Simulation summary

half-Heusler MgNiSb [F-43m] by r2SCAN → volume 18.3 Å³ per atom
CaZr4N5 [I4/m] by r2SCAN → volume 12.3 Å³ per atom